We ran r2SCAN with semicore states on an O atom (bonded to 1 In, 1 Ga and 1 Zn at 1.85 to 1.99 Å) in amorphous In-Ga-Zn oxide (In:Ga:Zn = 1:1:4) (defect-free, quenched sample 3) (remark: such values missed their lab check; a learned potential made the glass) and found that its ¹⁷O quadrupolar coupling constant C_Q is 5.32 MHz.

We ran RPBE//rev-vdW-DF2 on the dissociation of Ta(NH3)Cl4* into Ta(NH3)Cl3* and Cl* on N-terminated ε-TaN(10-11) (remark: the saddle is mainly another motion than the bond's breaking) and found that its activation energy from the adsorbed reactant is 0.23 eV.

When the Σ5 (310)[001] symmetric tilt grain boundary in CsCl-type IrAl is calculated with PBEsol (remark: not checked against measurements), the separation energy is 3.85 J/m².

We ran HSE06 on LuOs3B2 in P6/mmm (r2SCAN structure) and found that its Fermi velocity averaged over the Fermi surface is 5.55 ×10⁵ m/s.